Computed values

Compound & Case & Theory & Remark & Result \\
\hline
adsorption of WF6 on Ta-terminated θ-TaN(0001) (bare) & coverage 1.12 per nm², intact & vdW-DF2 & the same calculation in r2SCAN+rVV10 missed its lab check; the surface is metastable, as it has a lower form; at best metastable, as a reacted form is lower in r2SCAN+rVV10 & electronic adsorption energy ΔE_ads, exothermic negative -2.36 eV \\
C2/m β-Ga2O3 as a free-standing (010) film of 3 cation layers & indexed on a 12.2 × 3.0 × 5.8 Å cell, bare & r2SCAN+rVV10 & not checked against measurements; the film left that phase as it relaxed, and what it became depends on the search; the k-mesh can miss a band edge & ionisation energy I (mean of top and bottom faces) 7.81 eV; electron affinity χ (two-surface average) 5.00 eV; theoretical energy band gap (counting any surface states) 2.81 eV \\
CH2CCHC* → CH2C* + CHC* on Ir(111) & - & r2SCAN+rVV10//rev-vdW-DF2 & the same calculation in rev-vdW-DF2 missed its lab check & Ea from the adsorbed reactant 1.49 eV \\
m-hafnium oxide & beryllium dopant on a hafnium site (Be_Hf), with the pure elements as reservoirs & r2SCAN with HSE06 band edges & not checked against measurements & defect formation energy at mid-gap 5.61 eV; favored charge state for the Fermi level at the gap center -2 e \\